{"compound": "pristine Ru(0001) against a methylated amorphous SiO2 model of SiOCH bearing 2.8 Si-CH3 and 1.4 OH groups per nm²", "system": "initial uptake of bis(ethylcyclopentadienyl)ruthenium after the inhibitor methoxytrimethylsilane (100 Pa; a layer with a one-molecule gap in each cell wherever it stays), under 10 Pa of precursor", "method": "transition-state theory on rev-vdW-DF2//r2SCAN+rVV10 (no better than guessing on published processes)", "remark": "this method missed its lab check on sticking probabilities; first steps on ideal surfaces, not a film's selectivity; one patch of a glass that a learned potential made; the limits are for a further step that takes 1 s or no time; the slab may have a lower form; this approach missed its lab check on selectivity; uptake on Ru(0001) is rough; uptake on SiOCH may be too high", "log10 uptake-rate ratio, Ru(0001) over SiOCH, at 150 °C (lower bound)": 15.2, "upper bound for the uptake rate on Ru(0001) relative to that on SiOCH, as log10, at 150 °C": 18.1}